Br<sub>9</sub>CaCs<sub>3</sub>Sn<sub>2</sub> in Pnma was studied in r2SCAN+rVV10, where its ΔE<sub>f</sub> equals -1.66 eV per atom.
Within DFT (PBEsol), Co3Ir2Zn2Ga4 in P-3m1 is found to have a ΔE<sub>f</sub> of -0.24 eV per atom.
Within r2SCAN meta-GGA, alpha-NiS in P6<sub>3</sub>/mmc is found to have a ΔE<sub>f</sub> of -0.49 eV per atom. When it is measured, the formation enthalpy is -92.8 kJ/mol, or -0.481 eV/atom (NiAs type, 298 K).
Within r2SCAN meta-GGA, HfMgN<sub>4</sub>Zr<sub>2</sub> in P4<sub>2</sub>/mmc is found to have a ΔE<sub>f</sub> of -1.82 eV per atom.
Within r2SCAN+rVV10, Mg<sub>2</sub>N<sub>4</sub>SbTm in P2/c is found to have a ΔE<sub>f</sub> of -0.98 eV per atom.
La<sub>2</sub>O<sub>2</sub>Te in P-3m1 was studied in HSE06 hybrid DFT, where its ΔE<sub>f</sub> equals -3.08 eV per atom.
GaRu<sub>2</sub>Sc in P4/mmm was studied in r2SCAN meta-GGA, where its ΔE<sub>f</sub> equals -0.51 eV per atom.
Within r2SCAN+rVV10, AlAs<sub>2</sub>Cs<sub>6</sub>Li<sub>5</sub>Se<sub>2</sub>Te<sub>2</sub> in Ibam is found to have a ΔE<sub>f</sub> of -1.14 eV per atom.